DFT results

At the r2SCAN+rVV10 level, Cd3Te2S [P3m1] shows a density ρ of 5.53 g/cm³, a formation energy ΔEcp relative to the most competing phases of 45 meV/atom and a cohesive energy of 2.56 eV/atom.

At the r2SCAN+rVV10 level, SmHgW2O8 [P-1] shows a density ρ of 7.80 g/cm³ and a formation energy ΔEcp relative to the most competing phases of 42 meV/atom.

According to r2SCAN, Li4Pd3Pt [P-6m2] has a density ρ of 8.24 g/cm³, a formation energy ΔEcp relative to the most competing phases of 4 meV/atom, a cohesive energy of 3.50 eV/atom and a total DOS at the Fermi energy of 0.29 per eV per atom.

According to r2SCAN, Zn3SeS2 [Cmc2_1] has a density ρ of 4.56 g/cm³, a formation energy ΔEcp relative to the most competing phases of 8 meV/atom and a cohesive energy of 3.07 eV/atom.

At the r2SCAN+rVV10 level, GaSiAsSe [R3m] shows a density ρ of 4.41 g/cm³, a formation energy ΔEcp relative to the most competing phases of 33 meV/atom and a cohesive energy of 3.78 eV/atom.

According to vdW-DF-cx, Na5Ca2LaN2 [P3m1] has a density ρ of 2.06 g/cm³, a formation energy ΔEcp relative to the most competing phases of 11 meV/atom and a total DOS at the Fermi energy of 0.34 per eV per atom.

According to r2SCAN, ordered Rb0.125K0.875TaO3 [Pm-3m] has a density ρ of 7.12 g/cm³, a formation energy ΔEcp relative to the most competing phases of 3 meV/atom and a cohesive energy of 6.38 eV/atom.

At the r2SCAN level, NaBiTe2 [Fd-3m] shows a density ρ of 6.16 g/cm³, a formation energy ΔEcp relative to the most competing phases of -54 meV/atom and a cohesive energy of 2.62 eV/atom.

At the r2SCAN+U level, La2MnHfO6 [P2_1/c] shows a density ρ of 7.37 g/cm³ and a formation energy ΔEcp relative to the most competing phases of -2 meV/atom.

According to r2SCAN+U, Mn2SnO6 [P-31m] has a density ρ of 5.95 g/cm³ and a formation energy ΔEcp relative to the most competing phases of 3 meV/atom.

At the r2SCAN level, ZnSb2 [C2/c] shows a density ρ of 5.62 g/cm³, a formation energy ΔEcp relative to the most competing phases of -43 meV/atom and a cohesive energy of 2.28 eV/atom.

According to r2SCAN+rVV10, Sr2B6O11 [P-1] has a density ρ of 2.86 g/cm³, a formation energy ΔEcp relative to the most competing phases of 128 meV/atom and a cohesive energy of 6.59 eV/atom.

According to r2SCAN, Na2SeS4 [Pnma] has a density ρ of 2.46 g/cm³, a formation energy ΔEcp relative to the most competing phases of 37 meV/atom and a cohesive energy of 2.93 eV/atom.

At the r2SCAN+U level, BeNiAs2O7 [P1] shows a density ρ of 5.21 g/cm³.

According to r2SCAN+rVV10, Cd2InAsS2 [Cmc21] has a density ρ of 5.08 g/cm³, a formation energy ΔEcp relative to the most competing phases of 18 meV/atom and a cohesive energy of 3.05 eV/atom.

At the vdW-DF3-opt2 level, LaTe3 [Cmcm] shows a density ρ of 6.79 g/cm³, a formation energy ΔEcp relative to the most competing phases of -11 meV/atom and a total DOS at the Fermi energy of 0.25 per eV per atom. As measured, it has a density of 6.88 g/cm³ (orthorhombic (pseudotetragonal)).